We ran r²SCAN+rVV10 on Pb substituting for Fe in FeVO4 in Pnc2 (1 in 4) (remark: not the ground state; doubtful: it includes the strain energy of another functional's geometry) and found that its substitutional energy is 2.1 eV.

When selenium substituting for oxygen (Se(O)) in monoclinic Rb2IrO2F4 in C2/m, #12 (sublattice concentration 1/8) is calculated with HSE06 hybrid DFT (remark: doubtful: it includes the strain energy of another functional's geometry), the substitutional energy is 1.9 eV.

When selenium substituting for oxygen (Se(O)) (site 2 of 5) in X1-LSO (sublattice concentration 1/20) is calculated with vdW-DF (remark: doubtful: it includes the strain energy of another functional's geometry), the substitutional energy is 4.8 eV.

When lead substituting for aluminum (Pb(Al)) (site 2 of 3) in trigonal CoAl5 intermetallic in P-3m1, #164 (sublattice concentration 1/20) is calculated with r2SCAN meta-GGA (remark: doubtful), the substitutional energy is 2.3 eV.

When tantalum substituting for scandium (Ta(Sc)) in tetragonal scandium aluminum germanide (ScAlGe) in P4/nmm, #129 (sublattice concentration 1/8) is calculated with MS-B86bl (remark: doubtful: it includes the strain energy of another functional's geometry), the substitutional energy is 1.3 eV.

When P substituting for Te in Na3TeH in P63/mmc (1 in 6) is calculated with PET-OMat-S (machine-learned potential), the substitutional energy is 2.4 eV.

We ran r²SCAN+SOC on bismuth substituting for antimony (Bi(Sb)) in famatinite Cu3SbS4 in I-42m, #121 (sublattice concentration 1/4) (remark: doubtful: it includes the strain energy of another functional's geometry) and found that its substitutional energy is 0.5 eV.

We ran HSE06 hybrid DFT on Fe substituting for Os in OsBr4 in Cmmm (1 in 6) (remark: doubtful: it includes the strain energy of another functional's geometry) and found that its substitutional energy is -1.1 eV.